With r²SCAN, we obtain for orthorhombic C1 Hf1 Ta1 in Pnma, #62 an imaginary part of the interband dielectric function at 0.5 eV of 24, an imaginary part of the interband dielectric function at 0.75 eV of 27, an imaginary part of the interband dielectric function at 1 eV of 22, an imaginary part of the interband dielectric function at 1.25 eV of 22, an imaginary part of the interband dielectric function at 1.5 eV of 20 and an imaginary part of the interband dielectric function at 2 eV of 18.
With r²SCAN, we obtain for monoclinic Sb2 Sc6 Se1 Te3 in C2/m, #12 an imaginary part of the interband dielectric function at 3 eV of 8.2 and an imaginary part of the interband dielectric function at 5 eV of 7.6.
With r²SCAN, we obtain for ScTiNiIr in F-43m an imaginary part of the interband dielectric function at 3 eV of 14 and an imaginary part of the interband dielectric function at 5 eV of 14.
Calculations on trigonal Hf1 Pt3 Zn2 in P-3m1, #164 with r²SCAN yield an imaginary part of the interband dielectric function at 0.5 eV of 124, an imaginary part of the interband dielectric function at 0.75 eV of 56, an imaginary part of the interband dielectric function at 1 eV of 35, an imaginary part of the interband dielectric function at 1.25 eV of 21, an imaginary part of the interband dielectric function at 1.5 eV of 14 and an imaginary part of the interband dielectric function at 2 eV of 10.
With r²SCAN+rVV10, we obtain for tetragonal Mn1 Rb1 Te2 in I-4m2, #119 an imaginary part of the interband dielectric function at 0.5 eV of 23, an imaginary part of the interband dielectric function at 0.75 eV of 7.9, an imaginary part of the interband dielectric function at 1 eV of 3.5, an imaginary part of the interband dielectric function at 1.25 eV of 2.4, an imaginary part of the interband dielectric function at 1.5 eV of 1.6 and an imaginary part of the interband dielectric function at 2 eV of 0.23.
With r²SCAN, we obtain for monoclinic La5 Ni2 Pd5 in C2/m, #12 an imaginary part of the interband dielectric function at 3 eV of 13 and an imaginary part of the interband dielectric function at 5 eV of 7.3.
With r²SCAN, we obtain for BaAu6In4 in P-6 an imaginary part of the interband dielectric function at 3 eV of 8.3 and an imaginary part of the interband dielectric function at 5 eV of 3.8.
With r²SCAN, we obtain for Zr4CuN2 in Cmcm an imaginary part of the interband dielectric function at 3 eV of 11 and an imaginary part of the interband dielectric function at 5 eV of 8.1.
With r²SCAN, we obtain for monoclinic C3 Gd2 Mo2 in C2/m, #12 an imaginary part of the interband dielectric function at 0.5 eV of 54, an imaginary part of the interband dielectric function at 0.75 eV of 39, an imaginary part of the interband dielectric function at 1 eV of 33, an imaginary part of the interband dielectric function at 1.25 eV of 29, an imaginary part of the interband dielectric function at 1.5 eV of 20 and an imaginary part of the interband dielectric function at 2 eV of 14.
With r²SCAN, we obtain for tetragonal Al1 Mn1 Zn2 in P4/mmm, #123 an imaginary part of the interband dielectric function at 3 eV of 10 and an imaginary part of the interband dielectric function at 5 eV of 12.
With r²SCAN, we obtain for Nb4Ir5Ga in Pmmm an imaginary part of the interband dielectric function at 0.5 eV of 81, an imaginary part of the interband dielectric function at 0.75 eV of 55, an imaginary part of the interband dielectric function at 1 eV of 33, an imaginary part of the interband dielectric function at 1.25 eV of 20, an imaginary part of the interband dielectric function at 1.5 eV of 15 and an imaginary part of the interband dielectric function at 2 eV of 27.
Calculations on orthorhombic Mn1 Pd2 Si1 in Cmcm, #63 with r²SCAN yield an imaginary part of the interband dielectric function at 0.5 eV of 27, an imaginary part of the interband dielectric function at 0.75 eV of 29, an imaginary part of the interband dielectric function at 1 eV of 25, an imaginary part of the interband dielectric function at 1.25 eV of 24, an imaginary part of the interband dielectric function at 1.5 eV of 20 and an imaginary part of the interband dielectric function at 2 eV of 18.
With r²SCAN, we obtain for hexagonal Ag3 Ca5 in P6_3/mcm, #193 an imaginary part of the interband dielectric function at 3 eV of 2.2 and an imaginary part of the interband dielectric function at 5 eV of 2.2.
With r²SCAN, we obtain for tetragonal Nb14 Sn1 Ti1 in P4/mmm, #123 an imaginary part of the interband dielectric function at 0.5 eV of 110, an imaginary part of the interband dielectric function at 0.75 eV of 68, an imaginary part of the interband dielectric function at 1 eV of 57, an imaginary part of the interband dielectric function at 1.25 eV of 38, an imaginary part of the interband dielectric function at 1.5 eV of 28 and an imaginary part of the interband dielectric function at 2 eV of 19.
With r²SCAN, we obtain for tetragonal Ag1 Au2 Mg1 Sr1 in I-4m2, #119 an imaginary part of the interband dielectric function at 3 eV of 4.1 and an imaginary part of the interband dielectric function at 5 eV of 4.1.
With r²SCAN, we obtain for monoclinic In1 Pd2 Si1 in P2_1/c, #14 an imaginary part of the interband dielectric function at 0.5 eV of 59, an imaginary part of the interband dielectric function at 0.75 eV of 43, an imaginary part of the interband dielectric function at 1 eV of 34, an imaginary part of the interband dielectric function at 1.25 eV of 29, an imaginary part of the interband dielectric function at 1.5 eV of 28 and an imaginary part of the interband dielectric function at 2 eV of 21.
With r²SCAN, we obtain for tetragonal Al1 Ga3 Rh4 Y2 in P-4m2, #115 an imaginary part of the interband dielectric function at 0.5 eV of 69, an imaginary part of the interband dielectric function at 0.75 eV of 46, an imaginary part of the interband dielectric function at 1 eV of 37, an imaginary part of the interband dielectric function at 1.25 eV of 30, an imaginary part of the interband dielectric function at 1.5 eV of 26 and an imaginary part of the interband dielectric function at 2 eV of 15.
Calculations on orthorhombic ordered Ba0.5Ca0.5 in Pmma, #51 with r²SCAN yield an imaginary part of the interband dielectric function at 0.5 eV of 36, an imaginary part of the interband dielectric function at 0.75 eV of 25, an imaginary part of the interband dielectric function at 1 eV of 22, an imaginary part of the interband dielectric function at 1.25 eV of 17, an imaginary part of the interband dielectric function at 1.5 eV of 14 and an imaginary part of the interband dielectric function at 2 eV of 11.
With r²SCAN, we obtain for tetragonal Cu1 Ni2 Sc1 in I4/mmm, #139 an imaginary part of the interband dielectric function at 0.5 eV of 17, an imaginary part of the interband dielectric function at 0.75 eV of 28, an imaginary part of the interband dielectric function at 1 eV of 43, an imaginary part of the interband dielectric function at 1.25 eV of 40, an imaginary part of the interband dielectric function at 1.5 eV of 38 and an imaginary part of the interband dielectric function at 2 eV of 23.
Calculations on orthorhombic Al2 Ba1 Ga1 Pd2 in Cmcm, #63 with r²SCAN yield an imaginary part of the interband dielectric function at 0.5 eV of 70, an imaginary part of the interband dielectric function at 0.75 eV of 44, an imaginary part of the interband dielectric function at 1 eV of 29, an imaginary part of the interband dielectric function at 1.25 eV of 23, an imaginary part of the interband dielectric function at 1.5 eV of 19 and an imaginary part of the interband dielectric function at 2 eV of 19.
Calculations on orthorhombic Ga2 Pd6 Pt1 in Fmmm, #69 with r²SCAN yield an imaginary part of the interband dielectric function at 0.5 eV of 53, an imaginary part of the interband dielectric function at 0.75 eV of 44, an imaginary part of the interband dielectric function at 1 eV of 38, an imaginary part of the interband dielectric function at 1.25 eV of 30, an imaginary part of the interband dielectric function at 1.5 eV of 24 and an imaginary part of the interband dielectric function at 2 eV of 16.
Calculations on tetragonal N5 Ta4 in I4/m, #87 with r²SCAN yield an imaginary part of the interband dielectric function at 3 eV of 6.8 and an imaginary part of the interband dielectric function at 5 eV of 6.0.
Calculations on hexagonal Fe6 La1 Si6 in P6/mmm, #191 with r²SCAN yield an imaginary part of the interband dielectric function at 0.5 eV of 56, an imaginary part of the interband dielectric function at 0.75 eV of 44, an imaginary part of the interband dielectric function at 1 eV of 35, an imaginary part of the interband dielectric function at 1.25 eV of 27, an imaginary part of the interband dielectric function at 1.5 eV of 24 and an imaginary part of the interband dielectric function at 2 eV of 20.
Calculations on orthorhombic Ag6 Hf1 Y1 in Pmm2, #25 with r²SCAN yield an imaginary part of the interband dielectric function at 3 eV of 8.8 and an imaginary part of the interband dielectric function at 5 eV of 7.9.